Calculated properties

Task: estimate the PBEsol result for Cs2AuAlI6 (space group P4/mmm) (remark: doubtful: it includes the strain energy of another functional's geometry).
Answer: ΔEf -1.04 eV atom⁻¹

Q: What does PBEsol give for Ge3SiO8 (space group Imm2)?
A: The ΔEf is -1.89 eV atom⁻¹.

Task: estimate the PET-OMAD-S (machine-learned potential) result for ordered Si1.5Ge3.5C (space group Cm).
Answer: ΔEf 0.35 eV atom⁻¹

Task: estimate the r2SCAN result for Sr2HfTiO6 (space group Amm2).
Answer: ΔEf -3.60 eV atom⁻¹

Task: estimate the PBEsol result for VPdGe (space group P4/nmm).
Answer: ΔEf -0.31 eV atom⁻¹

Task: estimate the MACE-MPA-0 (machine-learned potential) result for Nb5CN4 (space group P-6m2).
Answer: ΔEf -0.88 eV atom⁻¹

Q: What does PBEsol give for WMoSe2Te2 (space group P3m1) (remark: doubtful: it includes the strain energy of another functional's geometry)?
A: The ΔEf is -0.32 eV atom⁻¹.

Q: What does MACE-MPA-0 (machine-learned potential) give for CaMgTi2P4 (space group P4/mmm)?
A: The ΔEf is -0.73 eV atom⁻¹.

Q: What does SevenNet-l3i5 (machine-learned potential) give for Sn2CO (space group R-3m)?
A: The ΔEf is 0.27 eV atom⁻¹.

Q: What does PBE+D3(BJ) give for CdGa2PbO6 (space group P-3m1)?
A: The ΔEf is -1.33 eV atom⁻¹.

Q: What does PET-OMat-S (machine-learned potential) give for Cd2Hg2ZnS5 (space group Imm2)?
A: The ΔEf is -0.46 eV atom⁻¹.

Q: What does r2SCAN give for GeZr2O6 (space group C222) (remark: doubtful: it includes the strain energy of another functional's geometry)?
A: The ΔEf is -2.85 eV atom⁻¹.